Within HSE06 hybrid DFT, the In$_3$Se$_2$ (10-11) surface (No. 166) (film thickness 10.5 Å) (remark: doubtful: it includes the strain energy of another functional's geometry) is found to have a surface energy σ of 0.40 J m⁻². Within DFT (PBEsol), the Ti$_3$VC$_2$N$_2$ (010) surface (No. 8) (film thickness 4.5 Å) is found to have a surface energy σ of 3.39 J m⁻².